Relaxed structures from a DFT study of Mn substituting for Si at the coincidence interface of B20 CoSi(001) with Ti-terminated TiN(111)

They can include metastable forms and reference structures, such as a clean host or a free molecule. Learned potentials proposed many of the starting structures, and made any amorphous part.

A slab (Co72MnN45Si71Ti60, net moment 17.3 μB), relaxed in r2SCAN with the first 54 atoms held:
249
Lattice="8.7644 0 0 -4.3822 13.1466 0 0 0 34.04" pbc="T T F"
N 2.917 3.534 12.516
N 0.014 3.611 12.501
N -1.472 6.168 12.519
N 1.44 6.208 12.533
N 4.38 0.949 12.618
N 1.45 0.997 12.553
N 7.294 0.954 12.572
N 5.823 3.569 12.569
N 4.365 6.162 12.551
N -0.006 8.824 12.609
N 2.901 8.774 12.597
N 5.819 8.817 12.614
N -1.475 11.44 12.634
N 4.403 11.509 12.608
N 1.457 11.472 12.668
Ti 7.329 2.768 13.596
Ti 2.895 5.268 13.582
Ti 2.973 10.552 13.641
Ti 0.004 0.122 13.714
Ti 2.877 0.099 13.688
Ti -0.015 5.352 13.735
Ti -1.472 7.897 13.672
Ti 5.854 0.094 13.85
Ti 4.371 2.693 13.777
Ti 1.453 2.789 13.754
Ti 5.835 5.296 13.75
Ti 1.444 7.903 13.841
Ti 4.337 7.865 13.765
Ti -2.953 10.542 13.784
Ti -0.01 10.596 13.877
Si 2.731 1.835 15.731
Co -0.924 4.048 15.664
Co 3.558 4.154 15.66
Si 2.69 6.474 15.738
Si 6.923 1.785 15.807
Si -1.687 6.347 15.753
Co -0.784 8.612 15.798
Co 3.519 8.699 15.791
Co -0.718 12.825 15.825
Co 3.406 12.785 15.813
Si -1.666 10.73 15.935
Si 2.469 10.727 15.968
Si 1.313 4.169 16.13
Si -3.056 12.839 16.119
Si 5.69 4.057 16.34
Si 5.723 8.518 16.328
Co 0.435 1.923 16.429
Co 0.453 6.366 16.543
Co 4.849 6.366 16.525
Si 1.326 8.508 16.544
Co 4.838 10.729 16.612
Si 1.307 12.811 16.645
Co 4.795 1.92 16.656
Co 0.402 10.696 16.824
Ti -0.01 0.081 6.525
Ti 2.912 0.08 6.526
Ti 5.834 0.082 6.527
Ti 1.451 2.716 6.505
Ti 4.373 2.715 6.508
Ti 7.296 2.717 6.51
Ti -0.01 5.357 6.502
Ti 2.912 5.357 6.504
Ti 5.835 5.36 6.505
Ti -1.471 7.991 6.52
Ti 1.449 7.992 6.52
Ti 4.374 7.991 6.52
Ti -2.931 10.608 6.531
Ti -0.011 10.608 6.534
Ti 2.912 10.61 6.536
N -0.01 1.831 7.635
N 2.916 1.831 7.635
N 5.833 1.831 7.638
N -1.472 4.468 7.623
N 1.453 4.468 7.624
N 4.373 4.469 7.624
N -0.011 7.105 7.639
N 2.912 7.104 7.637
N 5.833 7.106 7.641
N -1.47 9.73 7.661
N 1.451 9.73 7.662
N 4.371 9.729 7.66
N 2.91 12.35 7.658
N -2.928 12.35 7.658
N -0.009 12.35 7.66
Ti -0.012 3.582 8.833
Ti 2.918 3.58 8.838
Ti 5.832 3.575 8.835
Ti -1.471 6.214 8.844
Ti 1.453 6.214 8.834
Ti 4.37 6.211 8.841
Ti 4.373 0.946 8.862
Ti 7.293 0.949 8.858
Ti 1.454 0.953 8.853
Ti -2.93 8.847 8.874
Ti -0.011 8.845 8.874
Ti 2.909 8.843 8.872
Ti -1.464 11.472 8.884
Ti 1.45 11.469 8.883
Ti 4.373 11.471 8.874
N -0.009 0.074 10.124
N 2.921 0.064 10.126
N 5.829 0.068 10.136
N 1.457 2.704 10.092
N 4.378 2.697 10.097
N 7.291 2.704 10.094
N -0.01 5.345 10.091
N 2.914 5.334 10.084
N 5.83 5.337 10.091
N -1.475 7.966 10.12
N 1.448 7.971 10.124
N 4.372 7.966 10.118
N -2.929 10.59 10.139
N 2.908 10.589 10.14
N -0.009 10.589 10.151
Ti 0.006 1.829 11.339
Ti 1.438 4.448 11.306
Ti 4.392 4.443 11.346
Ti -1.482 4.471 11.341
Ti 2.917 1.825 11.356
Ti 5.827 1.812 11.358
Ti -0.004 7.092 11.363
Ti 2.906 7.094 11.361
Ti 5.819 7.078 11.368
Ti -1.464 9.723 11.417
Ti 1.437 9.722 11.421
Ti 4.372 9.714 11.395
Ti -2.937 12.325 11.366
Ti 0.008 12.326 11.438
Ti 2.908 12.355 11.401
Co 2.559 0.956 17.848
Co -1.784 5.372 17.842
Co 2.592 5.377 17.803
Co 7.018 0.997 17.945
Si -0.875 3.222 17.878
Si 3.453 3.243 17.882
Si -0.893 7.611 17.94
Si 3.507 7.629 17.925
Co -1.81 9.734 17.966
Co 2.613 9.762 18.012
Si -0.923 12.005 18.042
Si 3.508 11.985 18.015
Si 0.464 1.037 18.706
Si 0.472 5.401 18.673
Si 4.84 5.406 18.674
Si 4.834 1.044 18.782
Co 1.345 3.157 18.756
Co 5.74 3.173 18.786
Co 1.358 7.54 18.809
Co 5.73 7.536 18.796
Si 4.842 9.796 18.773
Si 0.467 9.783 18.862
Co -3.041 11.93 18.862
Co 1.354 11.944 18.909
Co -0.847 4.099 20.042
Co 3.519 4.099 20.035
Si 2.643 1.866 20.124
Si 7.044 1.87 20.144
Si -1.728 6.218 20.112
Si 2.662 6.224 20.106
Co -0.867 8.453 20.105
Co 3.534 8.461 20.101
Co -0.867 12.879 20.131
Co 3.543 12.875 20.129
Si -1.727 10.616 20.189
Si 2.667 10.621 20.207
Si 1.288 4.043 20.919
Si 5.663 4.05 20.922
Co 0.421 1.915 21.005
Co 4.789 1.916 21.005
Co 0.41 6.265 20.985
Co 4.797 6.278 20.981
Si 1.293 8.41 20.964
Si 5.668 8.415 20.956
Co 4.807 10.671 21.043
Si -3.1 12.822 20.985
Si 1.28 12.817 21.006
Co 0.408 10.658 21.074
Co 2.599 0.997 22.293
Co 6.985 0.996 22.295
Si -0.909 3.229 22.316
Si 3.473 3.236 22.324
Co 2.595 5.363 22.256
Co 6.974 5.354 22.267
Si -0.911 7.59 22.326
Si 3.484 7.594 22.332
Co -1.802 9.734 22.317
Co 2.604 9.732 22.321
Si -0.903 11.996 22.375
Si 3.473 11.988 22.366
Si 0.46 5.393 23.132
Si 4.833 5.417 23.13
Co 1.32 7.515 23.141
Si 0.46 1.052 23.156
Si 4.845 1.05 23.155
Co 1.338 3.179 23.196
Co 5.711 3.189 23.193
Co 5.726 7.551 23.222
Si 0.493 9.777 23.223
Si 4.848 9.818 23.181
Co 1.344 11.946 23.239
Co -3.055 11.954 23.238
Si 7.028 1.875 24.549
Co -0.862 4.087 24.463
Co 3.523 4.134 24.476
Si -1.739 6.223 24.541
Co -0.909 8.495 24.461
Co 3.602 8.489 24.483
Co -0.847 12.897 24.494
Co 3.545 12.88 24.492
Si 2.643 1.884 24.558
Si 2.607 6.283 24.572
Si -1.74 10.65 24.581
Si 2.63 10.595 24.619
Co 0.398 1.904 25.382
Co 4.779 1.91 25.374
Si 1.276 4.052 25.366
Si 5.652 4.052 25.356
Co 0.369 6.194 25.354
Co 4.767 6.292 25.36
Mn 1.315 8.443 25.415
Si 5.678 8.444 25.393
Co 0.381 10.726 25.421
Co 4.781 10.695 25.404
Si -3.098 12.83 25.392
Si 1.283 12.842 25.384
Co -1.75 5.334 26.645
Co 2.646 0.987 26.664
Co 7.029 0.988 26.66
Co 2.648 5.351 26.668
Co -1.704 9.744 26.678
Co 2.744 9.818 26.791
Si -0.866 3.206 26.93
Si 3.516 3.213 26.921
Si -0.822 7.576 26.864
Si 3.5 7.604 26.912
Si -0.855 12.002 26.951
Si 3.532 12.02 26.959
Si 4.882 1.005 27.549
Co 1.325 3.147 27.498
Co 5.701 3.161 27.491
Si 4.88 5.365 27.534
Co 5.734 7.52 27.478
Si 0.553 9.738 27.548
Co -3.038 11.925 27.525
Co 1.329 11.959 27.532
Si 0.509 0.986 27.559
Si 0.486 5.327 27.554
Si 4.943 9.734 27.582
Co 1.331 7.468 27.66

A slab (Co72MnN45Si71Ti60, net moment 12.9 μB), relaxed in r2SCAN with the first 54 atoms held:
249
Lattice="8.7644 0 0 -4.3822 13.1466 0 0 0 34.04" pbc="T T F"
N 2.917 3.534 12.516
N 0.014 3.611 12.501
N -1.472 6.168 12.519
N 1.44 6.208 12.533
N 4.38 0.949 12.618
N 1.45 0.997 12.553
N 7.294 0.954 12.572
N 5.823 3.569 12.569
N 4.365 6.162 12.551
N -0.006 8.824 12.609
N 2.901 8.774 12.597
N 5.819 8.817 12.614
N -1.475 11.44 12.634
N 4.403 11.509 12.608
N 1.457 11.472 12.668
Ti 7.329 2.768 13.596
Ti 2.895 5.268 13.582
Ti 2.973 10.552 13.641
Ti 0.004 0.122 13.714
Ti 2.877 0.099 13.688
Ti -0.015 5.352 13.735
Ti -1.472 7.897 13.672
Ti 5.854 0.094 13.85
Ti 4.371 2.693 13.777
Ti 1.453 2.789 13.754
Ti 5.835 5.296 13.75
Ti 1.444 7.903 13.841
Ti 4.337 7.865 13.765
Ti -2.953 10.542 13.784
Ti -0.01 10.596 13.877
Si 2.731 1.835 15.731
Co -0.924 4.048 15.664
Co 3.558 4.154 15.66
Si 2.69 6.474 15.738
Si 6.923 1.785 15.807
Si -1.687 6.347 15.753
Co -0.784 8.612 15.798
Co 3.519 8.699 15.791
Co -0.718 12.825 15.825
Co 3.406 12.785 15.813
Si -1.666 10.73 15.935
Si 2.469 10.727 15.968
Si 1.313 4.169 16.13
Si -3.056 12.839 16.119
Si 5.69 4.057 16.34
Si 5.723 8.518 16.328
Co 0.435 1.923 16.429
Co 0.453 6.366 16.543
Co 4.849 6.366 16.525
Si 1.326 8.508 16.544
Co 4.838 10.729 16.612
Si 1.307 12.811 16.645
Co 4.795 1.92 16.656
Co 0.402 10.696 16.824
Ti -0.01 0.081 6.525
Ti 2.912 0.08 6.527
Ti 5.834 0.082 6.528
Ti 1.451 2.716 6.506
Ti 4.373 2.715 6.508
Ti 7.296 2.717 6.51
Ti -0.01 5.357 6.502
Ti 2.911 5.357 6.504
Ti 5.834 5.36 6.506
Ti -1.471 7.991 6.52
Ti 1.449 7.992 6.52
Ti 4.374 7.991 6.521
Ti -2.931 10.608 6.532
Ti -0.01 10.608 6.534
Ti 2.912 10.61 6.536
N -0.01 1.831 7.635
N 2.916 1.831 7.636
N 5.833 1.831 7.638
N -1.473 4.468 7.623
N 1.453 4.468 7.624
N 4.373 4.469 7.624
N -0.011 7.105 7.639
N 2.912 7.104 7.638
N 5.833 7.106 7.642
N -1.47 9.73 7.661
N 1.451 9.73 7.662
N 4.371 9.729 7.66
N 2.91 12.35 7.658
N -2.928 12.35 7.658
N -0.009 12.35 7.66
Ti -0.013 3.582 8.833
Ti 2.917 3.58 8.838
Ti 5.832 3.575 8.836
Ti -1.471 6.214 8.845
Ti 1.453 6.214 8.834
Ti 4.37 6.211 8.841
Ti 4.373 0.946 8.862
Ti 7.293 0.949 8.858
Ti 1.454 0.953 8.853
Ti -2.93 8.847 8.875
Ti -0.011 8.845 8.874
Ti 2.909 8.843 8.872
Ti -1.464 11.472 8.885
Ti 1.45 11.469 8.883
Ti 4.373 11.471 8.874
N -0.009 0.074 10.124
N 2.921 0.064 10.126
N 5.829 0.068 10.136
N 1.457 2.704 10.092
N 4.378 2.697 10.097
N 7.291 2.704 10.094
N -0.01 5.345 10.091
N 2.914 5.334 10.084
N 5.83 5.337 10.091
N -1.475 7.966 10.121
N 1.448 7.971 10.124
N 4.372 7.966 10.119
N -2.929 10.59 10.14
N 2.908 10.589 10.141
N -0.009 10.589 10.152
Ti 0.006 1.829 11.339
Ti 1.438 4.448 11.306
Ti 4.392 4.443 11.346
Ti -1.482 4.471 11.341
Ti 2.917 1.825 11.356
Ti 5.827 1.812 11.358
Ti -0.004 7.092 11.363
Ti 2.906 7.094 11.361
Ti 5.819 7.078 11.369
Ti -1.464 9.723 11.417
Ti 1.437 9.722 11.421
Ti 4.372 9.714 11.395
Ti -2.937 12.325 11.366
Ti 0.008 12.326 11.438
Ti 2.908 12.355 11.401
Co 2.559 0.957 17.847
Co -1.783 5.376 17.844
Co 2.593 5.377 17.804
Co 7.02 0.998 17.943
Si -0.875 3.224 17.878
Si 3.455 3.245 17.883
Si -0.892 7.611 17.943
Si 3.506 7.628 17.929
Co -1.812 9.731 17.966
Co 2.616 9.761 18.011
Si -0.923 12.004 18.041
Si 3.508 11.985 18.012
Si 0.465 1.039 18.703
Si 0.474 5.405 18.676
Si 4.841 5.407 18.677
Si 4.836 1.046 18.779
Co 1.345 3.161 18.757
Co 5.74 3.176 18.786
Co 1.357 7.54 18.813
Co 5.727 7.534 18.803
Si 4.841 9.792 18.776
Si 0.469 9.779 18.859
Co -3.042 11.928 18.858
Co 1.355 11.945 18.902
Co -0.843 4.102 20.042
Co 3.52 4.101 20.036
Si 2.644 1.868 20.12
Si 7.047 1.875 20.139
Si -1.724 6.221 20.119
Si 2.663 6.226 20.114
Co -0.864 8.451 20.11
Co 3.537 8.459 20.11
Co -0.87 12.88 20.124
Co 3.545 12.878 20.123
Si -1.734 10.61 20.188
Si 2.669 10.621 20.2
Si 1.29 4.052 20.921
Si 5.668 4.054 20.924
Co 0.423 1.919 20.999
Co 4.79 1.918 21
Co 0.416 6.277 20.991
Co 4.795 6.276 20.99
Si 1.294 8.408 20.977
Si 5.671 8.411 20.972
Co 0.409 10.662 21.049
Co 4.802 10.664 21.043
Si -3.1 12.818 20.98
Si 1.28 12.82 20.995
Co 2.6 0.996 22.287
Co 6.987 0.998 22.282
Si -0.904 3.235 22.316
Si 3.476 3.237 22.316
Co -1.782 5.363 22.271
Co 2.603 5.365 22.27
Si -0.908 7.593 22.347
Co -1.788 9.735 22.315
Co 2.603 9.738 22.313
Si 3.487 7.599 22.352
Si -0.909 11.988 22.357
Si 3.478 11.992 22.357
Si 0.459 1.046 23.142
Si 4.848 1.043 23.146
Si 0.465 5.415 23.134
Si 4.851 5.419 23.14
Co 1.336 3.183 23.189
Co 5.719 3.181 23.188
Co 1.334 7.55 23.21
Co 5.716 7.563 23.229
Si 0.465 9.792 23.175
Si 4.85 9.798 23.186
Co -3.042 11.947 23.218
Co 1.335 11.943 23.218
Si 2.651 1.875 24.542
Si 7.028 1.867 24.545
Co -0.845 4.107 24.463
Co 3.537 4.104 24.465
Si 2.65 6.244 24.549
Co -0.853 8.482 24.49
Co 3.543 8.488 24.505
Co -0.844 12.879 24.478
Co 3.534 12.877 24.483
Si -1.742 6.242 24.555
Si -1.75 10.618 24.584
Si 2.648 10.627 24.575
Si 5.664 4.033 25.35
Si -3.1 12.84 25.335
Co 0.4 1.902 25.36
Co 4.785 1.884 25.365
Si 1.28 4.049 25.351
Co 0.393 6.265 25.371
Co 4.783 6.253 25.369
Si 1.268 8.412 25.367
Si 5.638 8.435 25.45
Co 0.386 10.663 25.377
Co 4.792 10.67 25.404
Si 1.285 12.804 25.372
Co 2.65 0.967 26.643
Co -1.734 5.309 26.643
Co 2.643 5.334 26.644
Co 7.033 0.955 26.653
Co -1.73 9.733 26.687
Co 2.561 9.703 26.65
Si -0.862 3.184 26.917
Si 3.518 3.188 26.903
Si -0.877 7.572 26.928
Si 3.512 7.563 26.932
Si 3.513 11.947 26.903
Si -0.85 11.96 26.944
Co -3.034 11.943 27.433
Si 0.503 0.981 27.521
Si 4.887 0.951 27.534
Co 1.327 3.142 27.479
Co 5.707 3.112 27.476
Si 0.499 5.336 27.53
Si 4.87 5.288 27.523
Co 5.716 7.411 27.507
Co 1.308 7.501 27.498
Si 0.458 9.715 27.543
Co 1.328 11.887 27.5
Mn 4.751 9.668 27.799

A slab (Co72MnN45Si71Ti60, net moment 11.3 μB), relaxed in r2SCAN with the first 54 atoms held:
249
Lattice="8.7644 0 0 -4.3822 13.1466 0 0 0 34.04" pbc="T T F"
N 2.917 3.534 12.516
N 0.014 3.611 12.501
N -1.472 6.168 12.519
N 1.44 6.208 12.533
N 4.38 0.949 12.618
N 1.45 0.997 12.553
N 7.294 0.954 12.572
N 5.823 3.569 12.569
N 4.365 6.162 12.551
N -0.006 8.824 12.609
N 2.901 8.774 12.597
N 5.819 8.817 12.614
N -1.475 11.44 12.634
N 4.403 11.509 12.608
N 1.457 11.472 12.668
Ti 7.329 2.768 13.596
Ti 2.895 5.268 13.582
Ti 2.973 10.552 13.641
Ti 0.004 0.122 13.714
Ti 2.877 0.099 13.688
Ti -0.015 5.352 13.735
Ti -1.472 7.897 13.672
Ti 5.854 0.094 13.85
Ti 4.371 2.693 13.777
Ti 1.453 2.789 13.754
Ti 5.835 5.296 13.75
Ti 1.444 7.903 13.841
Ti 4.337 7.865 13.765
Ti -2.953 10.542 13.784
Ti -0.01 10.596 13.877
Si 2.731 1.835 15.731
Co -0.924 4.048 15.664
Co 3.558 4.154 15.66
Si 2.69 6.474 15.738
Si 6.923 1.785 15.807
Si -1.687 6.347 15.753
Co -0.784 8.612 15.798
Co 3.519 8.699 15.791
Co -0.718 12.825 15.825
Co 3.406 12.785 15.813
Si -1.666 10.73 15.935
Si 2.469 10.727 15.968
Si 1.313 4.169 16.13
Si -3.056 12.839 16.119
Si 5.69 4.057 16.34
Si 5.723 8.518 16.328
Co 0.435 1.923 16.429
Co 0.453 6.366 16.543
Co 4.849 6.366 16.525
Si 1.326 8.508 16.544
Co 4.838 10.729 16.612
Si 1.307 12.811 16.645
Co 4.795 1.92 16.656
Co 0.402 10.696 16.824
Mn -0.014 3.667 4.379
Ti -0.01 0.098 6.516
Ti 2.906 0.081 6.523
Ti 5.841 0.084 6.524
Ti 1.44 2.728 6.534
Ti 4.373 2.715 6.506
Ti 7.307 2.729 6.538
Ti -0.01 5.349 6.538
Ti 2.892 5.345 6.487
Ti 5.856 5.348 6.488
Ti -1.467 7.985 6.516
Ti 1.447 7.988 6.517
Ti 4.374 7.991 6.509
Ti -2.934 10.607 6.523
Ti -0.01 10.607 6.524
Ti 2.917 10.609 6.527
N -0.01 1.83 7.649
N 2.924 1.828 7.633
N 5.825 1.828 7.636
N -1.475 4.471 7.643
N 1.456 4.471 7.644
N 4.373 4.474 7.609
N -0.011 7.117 7.646
N 2.914 7.099 7.626
N 5.832 7.1 7.631
N -1.471 9.728 7.655
N 1.452 9.728 7.656
N 4.371 9.726 7.655
N -2.931 12.35 7.651
N 2.913 12.35 7.651
N -0.009 12.352 7.652
Ti 2.923 3.577 8.84
Ti 5.826 3.573 8.837
Ti 1.455 6.221 8.839
Ti 4.371 6.209 8.83
Ti 4.373 0.946 8.858
Ti 7.29 0.946 8.862
Ti 1.458 0.95 8.857
Ti -0.013 3.582 8.86
Ti -1.473 6.22 8.85
Ti -2.93 8.847 8.868
Ti -0.011 8.847 8.873
Ti 2.91 8.843 8.865
Ti -1.465 11.471 8.879
Ti 1.451 11.468 8.877
Ti 4.373 11.472 8.869
N -0.009 0.072 10.123
N 2.921 0.061 10.126
N 5.828 0.065 10.136
N 1.46 2.701 10.098
N 4.378 2.696 10.099
N 7.287 2.702 10.1
N 2.916 5.334 10.082
N 5.829 5.337 10.089
N -0.01 5.35 10.097
N -1.476 7.97 10.121
N 1.449 7.974 10.124
N 4.372 7.966 10.114
N -2.929 10.59 10.136
N -0.009 10.59 10.149
N 2.909 10.589 10.137
Ti 0.006 1.828 11.341
Ti 1.439 4.448 11.307
Ti 4.392 4.445 11.344
Ti -1.483 4.472 11.343
Ti 2.917 1.826 11.355
Ti 5.828 1.812 11.357
Ti -0.004 7.091 11.363
Ti 2.907 7.094 11.36
Ti 5.818 7.078 11.367
Ti -1.464 9.723 11.415
Ti 1.437 9.722 11.419
Ti 4.372 9.714 11.393
Ti -2.937 12.325 11.363
Ti 0.008 12.325 11.435
Ti 2.909 12.354 11.399
Co 2.558 0.958 17.848
Co -1.782 5.373 17.843
Co 2.592 5.375 17.804
Co 7.019 0.998 17.944
Si -0.875 3.222 17.88
Si 3.454 3.243 17.884
Si -0.892 7.61 17.941
Si 3.506 7.627 17.927
Co -1.811 9.732 17.966
Co 2.615 9.761 18.01
Si -0.923 12.006 18.041
Si 3.509 11.986 18.013
Si 0.464 1.039 18.706
Si 0.473 5.402 18.676
Si 4.841 5.404 18.676
Si 4.835 1.047 18.781
Co 1.344 3.159 18.76
Co 5.739 3.174 18.787
Co 1.358 7.538 18.811
Co 5.729 7.532 18.799
Si 4.841 9.792 18.773
Si 0.468 9.78 18.858
Co -3.042 11.931 18.86
Co 1.355 11.948 18.903
Co -0.843 4.099 20.046
Co 3.521 4.098 20.039
Si 2.642 1.868 20.128
Si 7.046 1.873 20.145
Si -1.722 6.219 20.115
Si 2.662 6.22 20.113
Co -0.862 8.449 20.107
Co 3.536 8.456 20.104
Co -0.871 12.884 20.126
Co 3.543 12.88 20.127
Si -1.733 10.613 20.185
Si 2.669 10.622 20.196
Si 1.288 4.045 20.926
Si 5.665 4.047 20.924
Co 0.423 1.915 21.011
Co 4.79 1.917 21.01
Co 0.42 6.273 20.992
Co 4.795 6.27 20.99
Si 1.294 8.407 20.97
Si 5.672 8.408 20.961
Co 0.41 10.668 21.047
Co 4.801 10.666 21.036
Si -3.102 12.821 20.986
Si 1.28 12.825 20.998
Co 2.594 1 22.299
Co 6.978 1 22.298
Si -0.908 3.228 22.318
Si 3.474 3.231 22.335
Co 2.599 5.353 22.274
Co 6.972 5.359 22.263
Si -0.904 7.59 22.338
Si 3.483 7.59 22.338
Co -1.784 9.736 22.303
Co 2.6 9.736 22.304
Si -0.91 11.997 22.359
Si 3.479 11.995 22.356
Si 0.466 5.416 23.141
Si 4.845 5.407 23.145
Si 4.846 1.049 23.169
Si 0.461 1.051 23.169
Co 1.339 3.187 23.212
Co 5.716 3.175 23.195
Co 5.718 7.546 23.205
Co 1.338 7.55 23.207
Si 0.466 9.794 23.164
Si 4.851 9.793 23.16
Co -3.044 11.946 23.223
Co 1.334 11.949 23.223
Co -0.858 4.111 24.426
Co 3.534 4.107 24.49
Co -0.846 8.482 24.479
Co 3.537 8.484 24.474
Co -0.85 12.882 24.49
Co 3.537 12.868 24.475
Si 2.635 1.875 24.574
Si 7.038 1.895 24.609
Si -1.742 6.232 24.558
Si 2.641 6.23 24.551
Si -1.735 10.626 24.559
Si 2.65 10.629 24.558
Co 0.402 1.88 25.373
Co 4.771 1.899 25.394
Si 1.193 4.046 25.404
Si 5.702 4.051 25.357
Co 0.389 6.289 25.366
Co 4.775 6.274 25.366
Si 1.284 8.429 25.362
Si 5.665 8.42 25.364
Co 0.396 10.649 25.37
Co 4.787 10.648 25.368
Si -3.104 12.815 25.37
Si 1.274 12.81 25.372
Co 2.653 9.72 26.648
Co 7.013 0.892 26.659
Co 2.637 0.965 26.68
Co 2.634 5.341 26.653
Co -1.723 5.361 26.683
Co -1.735 9.717 26.652
Si 3.482 3.204 26.946
Si -0.849 7.585 26.947
Si 3.527 7.573 26.92
Si 3.517 11.929 26.924
Si -0.865 11.957 26.922
Co 5.718 3.182 27.447
Si 0.449 0.924 27.485
Si 4.882 0.932 27.549
Co 1.243 3.148 27.477
Si 4.879 5.367 27.537
Co 1.345 7.536 27.475
Co 5.713 7.526 27.488
Si 0.507 9.717 27.533
Si 4.887 9.721 27.533
Co -3.054 11.89 27.483
Co 1.32 11.876 27.487
Si 0.49 5.397 27.556
